Calculated properties

| Compound | Symmetry | Case | Method | Density of states within about 0.4 eV of the Fermi level [states/eV per atom] | Spin polarisation near the Fermi level [%] | Largest spin moment on one atom [μB] | Energy relative to the unstrained cell [meV/atom] | Mean in-plane stress, positive in tension [GPa] |
|---|---|---|---|---|---|---|---|---|
| Pt7Ni5 | No. 25 | +2% (010) biaxial strain | DFT (PBEsol) | 1.458 | -41.51 | 0.810 | 12.42 | 7.596 |